Computed values

formula & symmetry & system & theory & density of states N(E) averaged over approximately E$_F$ ± 0.2 eV [states/eV per atom] \\
\hline
MgSc2Ir & - & (110) film, about 9 Å thick (on the ordered crystal's own axes), with Rh for the outermost Ir & DFT-HSE06 & 0.711 \\
AuIn$_8$ & I4/mmm & - & DFT-r2SCAN & 0.404 \\